Computed values

Task: estimate the DFT (PBEsol) result for the (110) surface of Sc3HfCu2 [P4mm] (9.0 Å film).
Answer: surface energy 1.38 J/m²